Simulation summary

r2SCAN-D4//ωB97X-D3(BJ) gives the ionizing collision of an electron with a free TeOBr2 molecule producing TeOBr + Br⁺ + 2e (remark: not checked against measurements) a thermochemical threshold at 0 K of 13.96 eV. r²SCAN predicts that an O atom (bonded to 1 In and 2 Ga; 3.52 Å from the defect) at an O vacancy holding one H (charge +1; as H on metal; the missing O was bonded to 1 In and 2 Ga; nearest metals Ga at 1.9 Å, In at 2.0 Å, Ga at 2.9 Å, In at 3.1 Å and Zn at 3.3 Å) in amorphous InGaZnO_x (In/Ga/Zn molar ratio 1/2/1) (remark: not checked against measurements; a learned potential made the glass; includes a lasting rearrangement of the glass; without the cell's charged background, about 0.2 eV higher per unit of positive charge; with the core hole its sign may differ) has an initial-state O 1s core-level binding energy shift relative to the O average in the defect-free film of 0.59 eV and an O 1s binding energy shift without final-state effects, relative to the same atom in the absence of the defect of -0.12 eV.